DFT results

Within PET-OMAD-S (machine-learned potential), antifluorite Ca2Ge is found to have a G_VRH of 18.17 GPa, an aggregate Young's modulus Y (VRH) of 45.95 GPa, a stiffness matrix element C11 of 66.46 GPa, a stiffness matrix element C12 of 15.57 GPa, a stiffness matrix element C44 of 14.46 GPa and a Poisson's ratio (Hill) of 0.265.

LaVBN (P4/nmm) was studied in PBE, where its atomic volume equals 14 Å³ per atom.